Simulation summary

## Pr3Th5As8 (No. 166), point defect N(i)
r2SCAN+rVV10 results
remark: sensitive to the k-mesh
binding energy Eb of one inserted N atom: 1.26 eV

## BaCu2Te2 (No. 62)
an optimally tuned hybrid (PBE-based) results
optimally tuned short-range exact-exchange fraction: 32.5 %
WF spread Ω for the orbital used to tune the hybrid: 3.47 Å²

## (21-30)-oriented LuInO3 surface (No. 185)
r2SCAN results
surface energy: 1.14 J m-2

## Y5Ge2O12 (No. 12)
r2SCAN results
bulk elastic modulus: 168 GPa